Simulation summary

When ordered Sn0.5Si0.1Ge0.4 (Cm) is calculated with GFN1-xTB (tight binding), the energy relative to the composition-weighted average of SnGe and SnSi in their Cm forms is -27.54 meV/atom.